RhIrCu6 (P4/mmm) / DFT-r2SCAN / resistivity at 300 K 12.0 μΩ cm
CaCd3 (Pm-3m) / DFT-PBEsol (remark: doubtful) / resistivity at 300 K 16.6 μΩ cm
TaAu3 (P-6m2) / DFT-r2SCAN / resistivity at 300 K 15.8 μΩ cm
NbAuIn2 (P4/mmm) / DFT-PBEsol / resistivity at 300 K 14.1 μΩ cm
Ti2IrSi5 (C222) / DFT-PBEsol / resistivity at 300 K 95.1 μΩ cm
Zr6In2N (Fm-3m) / DFT-PBEsol (remark: doubtful) / resistivity at 300 K 417.8 μΩ cm
MgScIrPt (F-43m) / DFT-PBEsol / resistivity at 300 K 7.5 μΩ cm
NiRhAl2 (P3m1) / DFT-PBEsol / resistivity at 300 K 15.7 μΩ cm